| Formula | Symmetry | System | Functional | Remark | Result |
|---|---|---|---|---|---|
| Mg adatom on free-standing 1L 1H-MoSe₂ with one top-face Se atom exchanged for O | - | initial adsorption site, atom arriving from below | r²SCAN+rVV10 | this method missed its lab check | height above the sheet's mid-plane -3.81 Å |
| hafnium diffusion along the coincidence-site-lattice interface between rhodium (111) and titanium-terminated TiN(111) | - | near-coincidence 16:13 cell, rotated through 13.9°, TiN layer under -0.4% and -0.4% in-plane strain | RPBE | the same calculation in r2SCAN missed its lab check; an idealized interface; metastable, as the host can rebuild around the defect | segregation energy from its most stable site in bulk Rh (negative if bound) 0.02 eV |
| amorphous oxide with a metal composition of In:Ga:Zn = 1:4:1 | - | O atom (bonded to 2 In and 1 Ga; 3.52 Å from the defect) at an O vacancy holding one H (charge -1; as H on metal; the missing O was bonded to 2 Ga and 1 Zn; nearest metals Ga at 1.5 Å, Ga at 1.5 Å, Zn at 2.1 Å, Zn at 3.5 Å and Zn at 3.6 Å) | LAK on r²SCAN geometries | such values missed their lab check; a learned potential made the glass; metals trap two of the electrons, and in HSE06 such forms are almost never as stable as charge +1 | quadrupole coupling C_Q of ¹⁷O 5.07 MHz |
| Hf(NH₃)Br₄* → Hf(NH₂)Br₄* + H* on Hf/N-terminated HfN(100) | - | - | rev-vdW-DF2 | this method puts whole depositions too far uphill | reaction energy (each species adsorbed separately) -0.48 eV |
| the reaction MoI4* + SiCl3* → MoI3* + SiCl3I* on Si-terminated Mo5Si3(110) | - | - | harmonic transition-state theory on r²SCAN+rVV10//rev-vdW-DF2 | the same calculation in rev-vdW-DF2 missed its lab check on barriers; only an estimate, as no saddle converged | log10 of the forward rate constant in s⁻¹ (200 °C, per site at unit coverages) -16.3; log10 of the forward rate constant in s⁻¹ (300 °C, per site at unit coverages) -10.9; log10 of the forward rate constant in s⁻¹ (400 °C, per site at unit coverages) -7.1; log10 of the backward rate constant in s⁻¹ (300 °C, per site at unit coverages) -16.5 |
| Hf1 O2 | Pca2₁, No. 29 | Mg atom occupying a Hf lattice site paired with a Ti atom occupying a Hf lattice site, charge -1, spin 1/2, about C1 symmetry, nucleus: Hf with 7 O at 2.03 to 2.27 Å, 2.24 Å from the atom with the most spin | DD-PBE0 on HSE06 geometries | this charge is never the stable one; the electron may be partly the host's own | net spin on the atom (in its Voronoi cell) -0.011 electrons |
| zircon (ZrSiO₄) | - | Zn atom occupying a Si lattice site, μ_i = μ_i(pure element) for every species | r²SCAN with HSE06 band edges | not checked against measurements | formation energy with Fermi level in mid gap 6.34 eV; most stable charge with Fermi level in mid gap -2 e |
| amorphous oxide with a metal composition of In:Ga:Zn = 1:1:4 | - | Zn atom (bonded to 4 O at 1.93 to 2.01 Å), quenched, defect-free, sample ID 6 | LAK on r²SCAN geometries | such values missed their lab check; a learned potential made the glass | quadrupole coupling C_Q of ⁶⁷Zn 15.6 MHz |
| extra Ni atom in organosilicate low-k glass (SiCOH) with one methyl group bonded to each Si | - | in charge state +1, E_F = (E_VBM + E_CBM)/2, averaged over the most favourable site per cell | PBEsol on r²SCAN geometries | not checked against measurements; the glass is a bond-switching model | solution energy (against bulk Ni) 3.21 eV; solution energy (against a free Ni atom) -2.25 eV |
| reaction Si3H8* → SiH3SiH2* + SiH3* on Ni/Si-terminated NiSi(111) precovered with 1.9 (EtCp) per nm² | - | surface cell area 1.54 nm² | harmonic transition-state theory on RPBE//rev-vdW-DF2 | the barrier may be too high, as the path starts above the reactants' lowest state; the saddle has no imaginary mode on a rigid slab; an earlier saddle may be higher | log10 of the backward rate constant in s⁻¹ (300 °C, per site at unit coverages) -8.3; log10 of the reaction probability per collision from the gas (300 °C, if the layer doesn't block it) -17.7 |
| Ruddlesden-Popper Sr4Ti3O10 with 1 Ca for Sr in 2 formula units | - | stress-free, space group P1, the ideal Ruddlesden-Popper cell's axes a ≤ b | DFT (LDA) | not checked against measurements | lattice constant a 3.847 Å; lattice constant b 3.854 Å; lattice constant c 27.516 Å; volume per formula unit 203.98 Å³; mean bond angle at the anions that join octahedra 171.8 degrees; largest deviation of a cell angle from 90° 0.2 degrees |
| second intermediate in the cleavage of the Si–Ge bond of the SiGe cluster model SiF₃-Ge(GeH₃)₃ by OH⁻ in aqueous solution | - | 3 further explicit waters, etchant at 1 mol/L, associative path; at this point: with the bond broken and a new group on the center | B3LYP-D4/C-PCM | - | Si-Ge distance (bond to the leaving group) 4.074 Å; Si-O distance (new bond) 1.581 Å; angle between the new bond and the bond to the leaving group 80 degrees |
| Ag | Fm-3m, No. 225 | Al diffusion by exchange with a vacancy, occupying the Ag lattice site, associated with a missing Ag atom | DFT-r2SCAN | - | Bader charge of Al (at the transition state) 1.26 e; magnetic moment of Al (at the transition state) 0 μB; relaxation volume (at the transition state) -5.0 Å³; shortest Al-Ag distance (at the transition state) 2.57 Å |
| thermal ALD of Ir on Ir(211) from Ir(acac)3, then O3 | - | doses: 10 Pa for 2 s then 100 Pa for 10 s, with 5 s purges, acac: acetylacetonate | a mean-field microkinetic model on rev-vdW-DF2 (worse than guessing on published processes) | this model missed its lab check; every site acts as a step edge in the model; the model has no sink for the precursor's carbon, so any that stays limits growth; crowding rests on a rough rule; saturation is unsure, as dense layers rebuild the surface; self-limited growth | net Ir growth per cycle (200 °C) 0.61 atoms/nm²; net Ir growth per cycle (300 °C) 1.3 atoms/nm² |
| cubic Y2O3 | Ia-3 | interstitial O, net spin 1 μB at charge -1 and 0 μB at charge -2 | DFT-r2SCAN | one charge is never the lowest (negative U); such values missed their lab check | effective phonon energy (charge -1, along the -1/-2 configuration coordinate) 28 meV; relaxation energy (charge -2, from the geometry of charge -1) 1.43 eV; Huang Rhys factor (charge -2, from the geometry of charge -1) 37; effective phonon energy (charge -2, along the -1/-2 configuration coordinate) 34 meV; emission width at 0 K (electron capture at charge -1) 0.61 eV |
| Sn-O bond breaking by OH⁻(aq) in SnO₂ modeled as a Sn(OH)₂F-OSn(OH)₃ cluster | - | with 3 extra water molecules treated explicitly, 1 mol L⁻¹ etchant, via hydrolysis | r²SCAN-D4/SMD//B3LYP-D4 | this method missed its lab check; the change with temperature is unreliable; the metal has fewer neighbors than in many solids, so may react far more easily than its film; the metal may hold too few waters; ωB97M-V's barriers on metals are below measured ones; forms with a further bridge, which can be much lower, were left out | log10 of the Eyring rate per bond in s⁻¹ (80 °C, 1 mol/L of etchant) 5.6 |
| clean W(110) surface after uptake of 7.1 I atoms/nm² | - | 0.85 nm² surface cell | RPBE//r²SCAN+rVV10 | r2SCAN+rVV10 missed its lab check on level shifts | work function 3.69 eV; change in work function from the unmodified surface -0.96 eV |
| NiF₂(110) | - | reaction Ni* + 2 F* + SiI4(g) → Ni vacancy + NiFI(g) + SiFI3(g) at a top Ni atom (originally bonded to 5 F), 1.20 nm² surface cell | HSE06-D3(BJ)//r²SCAN+rVV10 | r2SCAN+rVV10 missed its lab check on which materials etch | overall reaction energy per atom removed 3.99 eV |
| bare (001) surface of C54-TiSi₂ | - | C atom (bonded to 3 H and C, and to Ti of the surface) of intact adsorbed SiH3(NiPr2), 0.64 nm⁻² coverage | r²SCAN+rVV10 | the thin slab distorts; the surface is metastable, as it has a lower form; a bond of the surface opens | shortest bond length C-H 1.09 Å; longest bond length C-H 1.11 Å; bond length C-C 1.54 Å; bond length C-Ti (to the surface) 2.67 Å; height above the adsorbate-free surface's top heavy atom 2.6 Å |
| atomic B on the Mo/Si-terminated tetragonal MoSi2(110) surface | - | most favorable site, 1.9 B atoms nm⁻² | rev-vdW-DF2 | this method missed its lab check on pure metals | adsorption energy (B taken from gaseous BH3 minus 3/2 H2, negative if exothermic) -0.35 eV |
| adsorbed SiH₃SiH₂ on Si-terminated Mo₃Si(110) carrying 14.8 pre-adsorbed F per nm² | - | surface cell area 1.35 nm² | optB88-vdW//rev-vdW-DF2 | the same calculation in rev-vdW-DF2 missed its lab check on clean surfaces; the surface itself rearranges; the layer rearranges into a higher form than its reference, and a lower one may exist; the layer has a lower arrangement that the search missed; may include a further rebuilding of the surface | formation energy (against SiH4(g) and H2(g)) -0.22 eV |
| reaction of HF with Hf(OH)F₂–OHf(OH)₃ (model compound for HfO₂) that cleaves the Hf–O linkage in aqueous solution | - | pathway with the entering group first bound to the metal, at 1 M etchant with 3 more explicit waters | ωB97M-V/C-PCM//B3LYP-D4 | this method missed its lab check; the change with temperature is unreliable; the metal has fewer neighbors than in many solids, so may react far more easily than its film; the metal may hold too few waters; ωB97M-V's barriers on metals are below measured ones; forms with a further bridge, which can be much lower, were left out | log10 of the Eyring rate per bond in s⁻¹ (80 °C, 1 mol/L of etchant) 1.9 |
| a shorted capacitor of polar (Pca21) HfO2 (001) between Mo(110) electrodes | - | 8 cation planes thick, bcc Mo strained to fit the film, abrupt single-domain model, polarization counted from cubic fluorite, with 1 O removed for each outermost cation at its top interface, polarized toward the top interface | RPBE on r²SCAN+rVV10 geometries | the same calculation in HSE06 missed its lab check | electron barrier (interface that the polarization points away from) 1.58 eV; electron barrier (interface that the polarization points toward) 0.59 eV; hole barrier (interface that the polarization points away from) 2.93 eV; hole barrier (interface that the polarization points toward) 3.92 eV |
| reactant complex of the gas-phase protolysis Ta((CH3)3CN)(N(CH3)2)3 + (CH3)2NNH2 → Ta(CH3N(CH3)NH)((CH3)3CN)(N(CH3)2)2 + HN(CH3)2 | - | total electron spin 0 | ωB97M-V//ωB97X-D3(BJ) | not checked against measurements | enthalpy at 298 K relative to the separated reactants -48.0 kJ/mol |